orthorhombic NaO3 (space group Imm2) was studied in r²SCAN, where its number of electrons in occupied 2p states per O atom equals 4.0 and its occupied O 2p band centre relative to the VBM equals -3.85 eV.
Within r²SCAN+rVV10, C10H10AgN3O5 (space group P-1) is found to have a number of electrons in occupied 4d states per Ag atom of 9.8, an occupied Ag 4d band centre relative to the VBM of -1.94 eV, a number of electrons in occupied 2p states per C atom of 2.8, an occupied C 2p band centre relative to the VBM of -5.45 eV, a number of electrons in occupied 2p states per O atom of 4.6 and an occupied O 2p band centre relative to the VBM of -4.40 eV.
tetragonal BaAuGa2Ge (space group I-4m2) was studied in r²SCAN, where its number of electrons in occupied 4p states per Ga atom equals 2.4, its EF-referenced center of mass of the occupied Ga 4p partial DOS equals -3.19 eV, its number of electrons in occupied 4s states per Ge atom equals 1.5, its EF-referenced center of mass of the occupied Ge 4s partial DOS equals -8.15 eV, its number of electrons in occupied 4p states per Ge atom equals 2.9 and its EF-referenced center of mass of the occupied Ge 4p partial DOS equals -3.21 eV.
Within r²SCAN, Rb3In3SnO8 (space group R-3m) is found to have a number of electrons in occupied 4p states per Rb atom of 5.9, an occupied Rb 4p band centre relative to the VBM of -9.64 eV, a number of electrons in occupied 5s states per In atom of 0.6, an occupied In 5s band centre relative to the VBM of -4.03 eV, a number of electrons in occupied 5p states per In atom of 0.7 and an occupied In 5p band centre relative to the VBM of -2.35 eV.
orthorhombic UV2O8 (space group Pnma) was studied in r²SCAN, where its number of electrons in occupied 2p states per O atom equals 4.6 and its occupied O 2p band centre relative to the VBM equals -2.21 eV.
Within r²SCAN+rVV10, C12H10Cl2N2S2 (space group Cc) is found to have a number of electrons in occupied 3p states per S atom of 3.9, an occupied S 3p band centre relative to the VBM of -3.05 eV, a number of electrons in occupied 3p states per Cl atom of 5.1 and an occupied Cl 3p band centre relative to the VBM of -3.81 eV.
Within r²SCAN+rVV10, tetragonal Ba7AuBi2O2 (space group I4/mmm) is found to have a number of electrons in occupied 5p states per Ba atom of 5.9, an EF-referenced center of mass of the occupied Ba 5p partial DOS of -14.42 eV, a number of electrons in occupied 5d states per Au atom of 9.8, an EF-referenced center of mass of the occupied Au 5d partial DOS of -4.02 eV, a number of electrons in occupied 6s states per Bi atom of 1.8 and an EF-referenced center of mass of the occupied Bi 6s partial DOS of -10.47 eV.
orthorhombic Y3Ir4Sn4 (space group Immm) was studied in r²SCAN, where its number of electrons in occupied 4d states per Y atom equals 2.0, its EF-referenced center of mass of the occupied Y 4d partial DOS equals -2.52 eV, its number of electrons in occupied 5d states per Ir atom equals 8.2, its EF-referenced center of mass of the occupied Ir 5d partial DOS equals -2.44 eV, its number of electrons in occupied 5s states per Sn atom equals 1.3 and its EF-referenced center of mass of the occupied Sn 5s partial DOS equals -8.28 eV.
La2Ni4Al3 (space group Cmce) was studied in r²SCAN, where its number of electrons in occupied 3p states per Al atom equals 2.2 and its EF-referenced center of mass of the occupied Al 3p partial DOS equals -2.91 eV.
Within r²SCAN+rVV10, monoclinic C10H6Cu3N16O4 (space group P2_1/c) is found to have a number of electrons in occupied 2p states per N atom of 3.2, an occupied N 2p band centre relative to the VBM of -5.25 eV, a number of electrons in occupied 1s states per H atom of 0.6 and an occupied H 1s band centre relative to the VBM of -6.77 eV.
Within r²SCAN+rVV10, GeNF (space group Cmc21) is found to have a number of electrons in occupied 2p states per F atom of 5.6 and an occupied F 2p band centre relative to the VBM of -3.51 eV.
La2Cu4AlSn3 (space group P-4m2) was studied in r²SCAN, where its number of electrons in occupied 3p states per Al atom equals 2.3, its EF-referenced center of mass of the occupied Al 3p partial DOS equals -2.89 eV, its number of electrons in occupied 5s states per Sn atom equals 1.4, its EF-referenced center of mass of the occupied Sn 5s partial DOS equals -7.74 eV, its number of electrons in occupied 5p states per Sn atom equals 3.1 and its EF-referenced center of mass of the occupied Sn 5p partial DOS equals -2.75 eV.